MgFeO3 [R-3], +2% biaxial strain in the (0001) plane by DFT (PBE) → strain perpendicular to the (0001) plane -1.526 %
NbP (niobium phosphide) [P-6m2], (0001) in-plane biaxial strain of +0.75% by DFT (PBEsol) → strain perpendicular to the (0001) plane -0.556 %
laitakarite (Bi$_{4}$Se$_{3}$) [R-3m], (0001) in-plane biaxial strain of +1.6% by PBE+D3(BJ) → strain perpendicular to the (0001) plane -1.975 %
Al$_{2}$NP [P3m1], (0001) in-plane biaxial strain of -1% by DFT (PBEsol) → strain perpendicular to the (0001) plane 0.755 %
rhombohedral BTO [R3m], (0001) in-plane biaxial strain of +2.4% by DFT (PBE) → strain perpendicular to the (0001) plane -0.517 %
ZrSiC2 [P63mc], -1% biaxial strain in the (0001) plane by DFT (PBEsol) → strain perpendicular to the (0001) plane 0.529 %
SnSi$_{5}$ [P3m1], (0001) in-plane biaxial strain of +1.2% by DFT (r2SCAN) → strain perpendicular to the (0001) plane -0.468 %
trigonal platinum dibismuthide [P31m], (0001) in-plane biaxial strain of -4.5% by DFT (r2SCAN) → strain perpendicular to the (0001) plane 6.222 %
ilmenite-type MnGeO3 [R-3], +0.8% biaxial strain in the (0001) plane by DFT (PBEsol) → strain perpendicular to the (0001) plane -0.721 %
AlGaCu$_{2}$O$_{4}$ [P-3m1], (0001) in-plane biaxial strain of -3% by DFT (PBEsol) → strain perpendicular to the (0001) plane 1.132 %
Gd2SeP [R-3m], +1% biaxial strain in the (0001) plane by DFT (PBEsol) → strain perpendicular to the (0001) plane -0.892 %
Cd$_{2}$SrAs$_{2}$ [P-3m1], (0001) in-plane biaxial strain of -2.4% by DFT (PBEsol) → strain perpendicular to the (0001) plane 1.733 %
Ga$_{3}$InP$_{4}$ [R3m], (0001) in-plane biaxial strain of +1.5% by DFT (PBEsol) → strain perpendicular to the (0001) plane -0.714 %
Mn3Ni6InGa2 [P-3m1], +1.2% biaxial strain in the (0001) plane by DFT (PBE) → strain perpendicular to the (0001) plane -0.793 %
Si$_{5}$Ge$_{3}$Sn$_{2}$ [R3m], (0001) in-plane biaxial strain of +1.5% by DFT (PBE) → strain perpendicular to the (0001) plane -0.611 %
In$_{3}$ScB$_{3}$ [R3m], (0001) in-plane biaxial strain of +4.5% by DFT (PBEsol) → strain perpendicular to the (0001) plane -3.765 %
Re$_{2}$BiCsO$_{8}$ [P-3m1], (0001) in-plane biaxial strain of -1.5% by DFT (r2SCAN) → strain perpendicular to the (0001) plane 2.133 %
In2Ga5P7 [R3m], +0.75% biaxial strain in the (0001) plane by DFT (PBE) → strain perpendicular to the (0001) plane -0.332 %
AlGaSc$_{2}$O$_{6}$ [P-6m2], (0001) in-plane biaxial strain of -3.6% by DFT (PBEsol) → strain perpendicular to the (0001) plane 3.396 %
HfSSe [P3m1], (0001) in-plane biaxial strain of +3% by r2SCAN+D3(BJ) → strain perpendicular to the (0001) plane -1.409 %
TiMg$_{2}$GeO$_{6}$ [R3], (0001) in-plane biaxial strain of -3% by DFT (LDA) → strain perpendicular to the (0001) plane 2.246 %
GaP (gallium(III) phosphide) [R-3m], (0001) in-plane biaxial strain of -1.5% by DFT (PBEsol) → strain perpendicular to the (0001) plane 0.508 %
FeCoSi [P-3m1], -1.2% biaxial strain in the (0001) plane by DFT (PBE) → strain perpendicular to the (0001) plane 0.796 %
ilmenite silver bismuthate, (0001) in-plane biaxial strain of -1.6% by DFT (PBEsol) → strain perpendicular to the (0001) plane 2.778 %
CoRh$_{7}$Ru$_{6}$ [P3m1], (0001) in-plane biaxial strain of +1% by DFT (PBE) → strain perpendicular to the (0001) plane -0.623 %
ZnMgSSe [P3m1], (0001) in-plane biaxial strain of +2.4% by DFT (PBEsol) → strain perpendicular to the (0001) plane -2.048 %
AlGaPAs [P3m1], (0001) in-plane biaxial strain of +1% by DFT (PBEsol) → strain perpendicular to the (0001) plane -0.440 %
α-PtO2 [P-3m1], +1.2% biaxial strain in the (0001) plane by PBE+D3(BJ) → strain perpendicular to the (0001) plane -1.456 %
La3Ir8Ag [R3m], +0.75% biaxial strain in the (0001) plane by DFT (PBEsol) → strain perpendicular to the (0001) plane -0.599 %
Si$_{2}$GeSn [P-6m2], (0001) in-plane biaxial strain of +2.4% by DFT (PBEsol) → strain perpendicular to the (0001) plane -0.980 %
NiAl$_{3}$ (nickel trialuminide) [R-3m], (0001) in-plane biaxial strain of +1.5% by DFT (PBEsol) → strain perpendicular to the (0001) plane -1.164 %
CaCu5-type Co$_{5}$La, (0001) in-plane biaxial strain of +0.75% by DFT (PBE) → strain perpendicular to the (0001) plane -0.755 %